First-principles data

Compound & Space group & Method & Result \\
\hline
LiSn2P2 & R-3m & rev-vdW-DF2 & net spin moment 0.00 μB per atom \\
Tl2MgSnSe4 & I-42m & r2SCAN+rVV10 & density 6.54 g cm⁻³; cohesion energy 3.33 eV per atom \\